Computed values

Compound, Symmetry, System, Method, "Near-Fermi-level density of states (DOS, window half-width ≈ 0.4 eV) [states/eV per atom]"
NbW3S6Se2, Imm2, "substitutional vanadium impurity at the tungsten site (next to 6 S), 1 in 6", HSE06+D3(BJ), 0.239